First-principles data

PET-OMAD-S (machine-learned potential) predicts that Zn5S3SeTe in Imm2 has an incompressibility of 66 GPa.
GFN1-xTB (tight binding) gives 2H-NbSe2 a lowest optical phonon frequency at Γ (imaginary shown as negative) of -33.06 cm-1.
SevenNet-0 (machine-learned potential) predicts that Cu2 Ga1 In1 Se4 in No. 82 has a cell volume per atom of 24.0 Å³ per atom.
HSE06 predicts that Al2 As3 In3 P2 in No. 160 (under biaxial strain of -0.5% in the (0001) plane) has a cell volume per atom of 24.9 Å³ per atom.
vdW-DF2 predicts that Al2 N1 P1 in No. 156 has an incompressibility of 94 GPa.
r2SCAN gives Co2 Cu1 Nb3 in No. 164 (uniaxial strain ε = -2% along [11-20]) a cell volume per atom of 14.1 Å³ per atom.
r2SCAN gives In3 S5 Sc2 Te1 Y1 in No. 8 an electron effective mass of 0.72 m0.
LDA predicts that Fe5 Hf1 in No. 65 has a total magnetic moment per atom of 1.64 Bohr magnetons per atom.
HSE06 predicts that Nb2 O6 Pb1 in No. 12 has a calculated band gap Eg of 3.85 eV.
evGW@r2SCAN predicts that C6 Hf1 Si5 in No. 146 (+3% biaxial strain parallel to (0001), zero out-of-plane strain) has a calculated lowest direct bandgap of 3.232 eV.
r2SCAN predicts that B1 Ca1 O3 in No. 1 (remark: doubtful) has a mh* (harmonic average over directions) of 2.789 m0.
B3LYP gives As2 Cs1 Cu3 K2 in No. 166 a calculated band gap Eg of 2.53 eV.
r2SCAN+D3(BJ)-ATM gives Cu2 I4 Zn1 in No. 121 (uniaxial strain ε = +1% along [100]) a cell volume per atom of 30.6 Å³ per atom.
rVV10 predicts that F6 Pt1 Rb1 in No. 166 (remark: doubtful: it includes the strain energy of another functional's geometry) has a heat of formation of -1.86 eV atom⁻¹.
EV93 gives Br4 Cl4 Cs1 Fr3 in No. 38 (remark: doubtful) a mh* (harmonic average over directions) of 1.408 m0.
PBEsol gives La1 Lu1 P1 S1 in No. 160 a mean density of states in a window of roughly ±0.2 eV centred on EF of 0.326 states/eV per atom, a Fermi velocity averaged over the Fermi surface of 7.053 10⁵ m/s, a VRH shear modulus G of 54.47 GPa, an E_VRH of 136.2 GPa, a stiffness matrix element C11 of 158.3 GPa and a stiffness matrix element C12 of 44.77 GPa.
CHGNet 0.3.0 (machine-learned potential) predicts that wurtzite BAs in No. 186 (uniaxial strain ε = -4.5% along [0001]) has a total energy per atom referenced to zero strain of 14.06 meV atom⁻¹ and a uniaxial normal stress (compression negative) of -7.103 GPa.
HISS gives Ge1 S2 in No. 152 (under biaxial strain of -1.5% in the (0001) plane) a lowest optical phonon frequency at Γ (imaginary shown as negative) of 66.59 cm-1.
r2SCAN gives IrRuCu2Al4 in P3m1 a heat of formation of -0.45 eV atom⁻¹.
PBEsol predicts that Br4 Cu2 Zn1 in No. 121 has a stiffness matrix element C13 of 20.36 GPa, a stiffness matrix element C33 of 33.98 GPa, a stiffness matrix element C44 of 16.76 GPa, a Poisson's ratio (Voigt–Reuss–Hill average) of 0.297, a longitudinal wave velocity of the polycrystalline aggregate of 2.798 km/s and an aggregate shear-wave velocity VS of 1.502 km/s.
r2SCAN gives Pt2 S1 Se1 in No. 115 an incompressibility of 130 GPa.
DSH predicts that H2 Se1 Si1 in No. 8 has a calculated lowest direct bandgap of 3.516 eV.
WC predicts that FrNaHgS2 in I-4m2 has a calculated band gap Eg of 0.75 eV.
rev-vdW-DF2 predicts that Ba1 Cu1 Sb2 Sr1 in No. 36 (remark: doubtful: it includes the strain energy of another functional's geometry) has a heat of formation of -0.73 eV atom⁻¹.